Crystal & Case & Theory & Remark & Result \\
\hline
amorphous InGaZnO4 (cooled at 270 K/ps) & Zn atom (bonded to 4 O; 3.20 Å from the defect) at an O vacancy (charge +2; the missing O was bonded to 1 In, 1 Ga and 1 Zn; nearest metals Zn at 1.7 Å, In at 2.1 Å, Ga at 2.9 Å, Zn at 3.2 Å and Zn at 3.5 Å) & LAK on r²SCAN geometries & such values missed their lab check; a learned potential made the glass; includes a lasting rearrangement of the glass & zinc-67 quadrupolar coupling C_Q -25.4 MHz \\
amorphous In-Zn oxide (In:Zn = 1:3) & Zn atom (bonded to 4 O; 2.38 Å from the defect) at interstitial H (charge -1; as a hydroxyl; nearest metals Zn at 2.2 Å, Zn at 2.4 Å, Zn at 2.4 Å, Zn at 2.4 Å and Zn at 2.4 Å) & HSE06 on r²SCAN geometries & such values missed their lab check; a learned potential made the glass; it may ionize in a larger cell; metals trap two of the electrons, and in HSE06 such forms are almost never as stable as charge +1 & zinc-67 quadrupolar coupling C_Q -19.3 MHz \\
amorphous 1:1:2 indium-gallium-zinc oxide & Zn atom (bonded to 4 O at 1.91 to 2.05 Å), quenched sample no. 6, free of defects & r²SCAN with semicore states & such values missed their lab check; a learned potential made the glass & zinc-67 quadrupolar coupling C_Q -18.2 MHz \\
amorphous 1:1:4 indium-gallium-zinc oxide & Zn atom (bonded to 4 O; 3.86 Å from the defect) at an O vacancy holding one H (charge -1; as H on metal; the missing O was bonded to 1 In and 3 Zn; nearest metals Ga at 1.5 Å, In at 1.8 Å, Zn at 2.5 Å, Zn at 2.6 Å and Zn at 3.3 Å) & r2SCAN & such values missed their lab check; a learned potential made the glass; metals trap two of the electrons, and in HSE06 such forms are almost never as stable as charge +1; the sign means little, as η is near 1 & zinc-67 quadrupolar coupling C_Q 21.5 MHz; η_Q 0.93 \\
amorphous 1:3:6 indium-gallium-zinc oxide & Zn atom (bonded to 4 O; 3.45 Å from the defect) at an O vacancy (charge +2; the missing O was bonded to 1 In, 1 Ga and 1 Zn; nearest metals Ga at 2.3 Å, Zn at 2.4 Å, In at 2.5 Å, Ga at 2.7 Å and Zn at 3.2 Å) & HSE06 on r²SCAN geometries & such values missed their lab check; a learned potential made the glass & zinc-67 quadrupolar coupling C_Q 21.5 MHz \\